Calculated properties

r2SCAN run on ScTi2Ga2 in P4/mbm finished: ρλ figure of merit along the worst transport axis = 31.8 ×10⁻¹⁶ Ω m²
r²SCAN+rVV10 run on In3SbSe2 in No. 139 finished: ρλ figure of merit along the worst transport axis = 27.7 ×10⁻¹⁶ Ω m²
r2SCAN run on Cu3HfSi2 in No. 12 finished: ρλ figure of merit along the worst transport axis = 23.1 ×10⁻¹⁶ Ω m²
r2SCAN run on Pd2BiO4 in No. 2 finished: ρλ figure of merit along the worst transport axis = 289 ×10⁻¹⁶ Ω m²
r2SCAN run on Zn4TiHf3 in No. 123 finished: ρλ figure of merit along the worst transport axis = 46.3 ×10⁻¹⁶ Ω m²
r2SCAN run on La8Ir3Au3N in R-3m finished: ρλ figure of merit along the worst transport axis = 33.8 ×10⁻¹⁶ Ω m²
r2SCAN run on PbOs2Ce6 in No. 12 finished: ρλ figure of merit along the worst transport axis = 34.5 ×10⁻¹⁶ Ω m², transport spin polarization = -50 %
r2SCAN run on BaAgAu2Sn in I-4m2 finished: ρλ figure of merit along the worst transport axis = 31.7 ×10⁻¹⁶ Ω m²
r2SCAN run on SnAuCu2 in No. 40 finished: ρλ figure of merit along the worst transport axis = 13.4 ×10⁻¹⁶ Ω m²
r2SCAN run on Mg2Ca2GeSi in No. 187 finished: ρλ figure of merit along the worst transport axis = 78.5 ×10⁻¹⁶ Ω m²
r2SCAN run on ZnTi2ZrC in No. 123 finished: ρλ figure of merit along the worst transport axis = 30.5 ×10⁻¹⁶ Ω m²
r²SCAN+rVV10 run on Y6Sb5S in C2/m finished: ρλ figure of merit along the worst transport axis = 41.9 ×10⁻¹⁶ Ω m²
r2SCAN run on AuNb4C2As in No. 187 finished: ρλ figure of merit along the worst transport axis = 31.5 ×10⁻¹⁶ Ω m²
r2SCAN run on IrSc3Y3Si2 in No. 189 finished: ρλ figure of merit along the worst transport axis = 43.9 ×10⁻¹⁶ Ω m², transport spin polarization = 31 %
r2SCAN run on GaIn2Zn in No. 123 finished: ρλ figure of merit along the worst transport axis = 7.64 ×10⁻¹⁶ Ω m²
r2SCAN run on In2Ir2Ba in No. 139 finished: ρλ figure of merit along the worst transport axis = 21.9 ×10⁻¹⁶ Ω m²